{"formula": "Rb2GeBr3Cl2I", "sg": "Cm", "case": "ordering with Cm symmetry, 50% of pairs unlike", "xc": "DFT-r2SCAN", "strong-absorption onset (α = 10 μm⁻¹) [eV]": 5.184, "reflectivity R(λ = 589 nm) [%]": 12.07, "n(589 nm)": 2.005, "k at 589 nm": 0.301, "n(193 nm)": 2.101, "k at 193 nm": 0.713}
{"formula": "HfS2", "sg": "P-6m2", "xc": "evGW@r2SCAN", "strong-absorption onset (α = 10 μm⁻¹) [eV]": 2.394, "reflectivity R(λ = 589 nm) [%]": 25.52, "n(193 nm)": 2.885, "k at 193 nm": 1.201, "experiment": "HfS2 (P-3m1): refractive index = 2.49"}
{"formula": "KCO2H", "sg": "Cmcm", "case": "+2% biaxial strain parallel to (100), zero out-of-plane strain", "xc": "DFT-PBEsol", "strong-absorption onset (α = 10 μm⁻¹) [eV]": 5.583, "reflectivity R(λ = 589 nm) [%]": 5.334, "n(589 nm)": 1.601, "k at 589 nm": 0.000, "n(193 nm)": 1.498, "k at 193 nm": 0.670}
{"formula": "LuNbO4", "sg": "I41/amd", "xc": "DFT-HSE06", "strong-absorption onset (α = 10 μm⁻¹) [eV]": 6.655, "reflectivity R(λ = 589 nm) [%]": 10.32, "n(589 nm)": 1.947, "k at 589 nm": 0.000, "n(193 nm)": 2.603, "k at 193 nm": 0.094}
{"formula": "ordered Mg0.25Cd0.75S0.875Se0.125", "sg": "P3m1", "xc": "DFT-r2SCAN", "strong-absorption onset (α = 10 μm⁻¹) [eV]": 3.405, "reflectivity R(λ = 589 nm) [%]": 18.25, "n(589 nm)": 2.486, "k at 589 nm": 0.106, "n(193 nm)": 2.501, "k at 193 nm": 1.244}
{"formula": "K3Cd2F7", "sg": "I4/mmm", "case": "on the lattice of K3Zn2F7", "xc": "DFT-HSE06", "strong-absorption onset (α = 10 μm⁻¹) [eV]": 7.959, "reflectivity R(λ = 589 nm) [%]": 3.436, "n(589 nm)": 1.455, "k at 589 nm": 0.000, "n(193 nm)": 1.558, "k at 193 nm": 0.000}
{"formula": "SeOCl2", "sg": "P21/m", "case": "pressure: 2 GPa", "xc": "HSE06+D3(BJ)", "strong-absorption onset (α = 10 μm⁻¹) [eV]": 4.344, "reflectivity R(λ = 589 nm) [%]": 13.55, "n(589 nm)": 2.165, "k at 589 nm": 0.000, "n(193 nm)": 1.465, "k at 193 nm": 1.271}
{"formula": "BiSrCs", "sg": "P4/nmm", "case": "pressure: 3 GPa", "xc": "HSEsol", "strong-absorption onset (α = 10 μm⁻¹) [eV]": 2.247, "reflectivity R(λ = 589 nm) [%]": 29.87, "n(589 nm)": 3.385, "k at 589 nm": 0.281, "n(193 nm)": 1.152, "k at 193 nm": 1.220}
{"formula": "ZrBiLaBaO6", "sg": "R3", "xc": "DFT-PBEsol", "strong-absorption onset (α = 10 μm⁻¹) [eV]": 3.736, "reflectivity R(λ = 589 nm) [%]": 17.12, "n(589 nm)": 2.412, "k at 589 nm": 0.000, "n(193 nm)": 2.082, "k at 193 nm": 1.636}
{"formula": "InS", "sg": "Pnnm", "case": "+3.38% shear deformation between [010] and [100]", "xc": "DFT (LDA)", "remark": "doubtful: it relaxed to a cell whose proportions differ from the given one's by over 8%", "strong-absorption onset (α = 10 μm⁻¹) [eV]": 1.775, "reflectivity R(λ = 589 nm) [%]": 36.66, "n(589 nm)": 3.988, "k at 589 nm": 0.551, "n(193 nm)": 1.786, "k at 193 nm": 2.198}
{"formula": "GaAgSe2", "sg": "P42/m", "xc": "M06-SX", "strong-absorption onset (α = 10 μm⁻¹) [eV]": 4.331, "reflectivity R(λ = 589 nm) [%]": 14.13, "n(589 nm)": 2.204, "k at 589 nm": 0.000, "n(193 nm)": 2.412, "k at 193 nm": 1.386, "experiment": "GaAgSe2 (chalcopyrite, I-42d): refractive index = 2.8"}
{"formula": "chalcopyrite MgSiAs2", "xc": "TASK", "strong-absorption onset (α = 10 μm⁻¹) [eV]": 3.340, "reflectivity R(λ = 589 nm) [%]": 23.70, "n(589 nm)": 2.898, "k at 589 nm": 0.000, "n(193 nm)": 1.895, "k at 193 nm": 2.460}
{"formula": "ordered In0.8Al0.2P0.8Sb0.2", "sg": "Imm2", "xc": "DFT-r2SCAN", "strong-absorption onset (α = 10 μm⁻¹) [eV]": 2.296, "reflectivity R(λ = 589 nm) [%]": 32.63, "n(589 nm)": 3.629, "n(193 nm)": 1.257, "k at 193 nm": 2.486}
{"formula": "Rb2KNb3O9", "sg": "P3m1", "case": "at 6 GPa", "xc": "DFT-r2SCAN", "strong-absorption onset (α = 10 μm⁻¹) [eV]": 3.547, "reflectivity R(λ = 589 nm) [%]": 17.36, "n(589 nm)": 2.429, "k at 589 nm": 0.000, "n(193 nm)": 0.804, "k at 193 nm": 0.819}
{"formula": "N", "sg": "Immm", "case": "pressure: 4.5 GPa", "xc": "TASK", "strong-absorption onset (α = 10 μm⁻¹) [eV]": 8.689, "reflectivity R(λ = 589 nm) [%]": 3.837, "n(589 nm)": 1.487, "k at 589 nm": 0.000, "n(193 nm)": 1.628, "k at 193 nm": 0.000, "experiment": "N2 (solid) at ambient pressure: refractive index = 1.22 (at 488 nm, 60 K)"}
{"formula": "2H-WSe2", "sg": "P63/mmc", "case": "+2.25% shear strain between [1-100] and [11-20]", "xc": "mTASK", "strong-absorption onset (α = 10 μm⁻¹) [eV]": 1.843, "reflectivity R(λ = 589 nm) [%]": 33.18, "n(589 nm)": 3.645, "k at 589 nm": 0.495, "n(193 nm)": 2.429, "k at 193 nm": 2.307, "experiment": "unstrained WSe2 (P63/mmc): refractive index = 4.5"}